Calculated properties

## CdAs₂ [I4₁22, #98], Ru_Cd defect, substitution level 1/8
MS2 results
calculated maximum gap around the Fermi energy: 0.221 eV
calculated energy gap between occupied and unoccupied states: 0.221 eV
observed: undoped CdAs2 (I4122): band gap 1.0 eV (298 K)

## LaNi₄Ge₂ [I4/mcm, #140], (101) surface plane, film 7.8 angstroms in thickness
r2SCAN results
γ_surf: 1.48 J m⁻²

## BaAg2Zn2 [I4/mmm], Li substituting for Zn, 1 in 10
HSE06 results
substitution energy E_sub: 0.05 eV

## Zr₃Fe₂Au, (101)-oriented film, with a thickness of about 9 Å, orientation given in the ordered crystal's own axes
PBEsol+DMFT results
maximum long-time d-shell magnetic moment in the paramagnetic phase: 0.413 μB
max. d-shell μ_inst: 1.775 μB
quasiparticle mass renormalisation: 1.330

## HfS₂ [R3̄m, #166], nanosheet, N = 2 layers
r2SCAN+D3(BJ) results
mh* (harmonic average over directions): 0.270 m_e

## Hf3S4SeTe [Cm]
rVV10 results
remark: doubtful: the gap is so narrow that the bands may be crossed or inverted
calculated minimum direct band gap: 0.354 eV

## Pt2B [P63/mmc], Sb substituting for Pt, 1 in 16
r2SCAN+SOC results
substitution energy E_sub: 0.93 eV

## LaZr2Ir2 [I4/mmm], neutral La-on-Zr antisite, 25-atom cell, from the pure elements
PET-MAD-S 1.6 (machine-learned potential) results
ΔEf: 1.06 eV